hexagonal TaN (space group #189), (11-20) face | r²SCAN | surface energy γ 2.90 J m-2
Bi2I4O13 (space group P212121) | r²SCAN+rVV10 | net magnetic moment μ 0.00 μB/atom
tetragonal CrIrO4 (space group #109), neutral point defect V_O | r²SCAN | vacancy-induced change in total magnetic moment 2.25 μB
orthorhombic Ca7Ge3N2 (space group #65) | r²SCAN | density ρ 3.28 g/cm3 | E_hull (compound itself excluded from the hull) -8 meV/atom | cohesive energy per atom 3.85 eV per atom | DOS at the Fermi level 0.16 per eV per atom
orthorhombic Sr3(BO3)2 (space group #58) | HSE06 | calculated min. direct gap 5.30 eV
cubic Ho3Tl (space group #221), (100) face | r²SCAN | surface energy γ 1.04 J m-2
KCdSb (space group P4/nmm) | r²SCAN+rVV10 | volume per atom 31.4 Å³ per atom
CeAgSn (space group P63mc) | r²SCAN | net magnetic moment μ 0.00 μB/atom